Simulation summary

Br₅ClTi₃ (Cm, monoclinic) | r²SCAN+D3(BJ) | mixing enthalpy with respect to R3m TiCl₂ and R3m TiBr₂: 4.321 meV/atom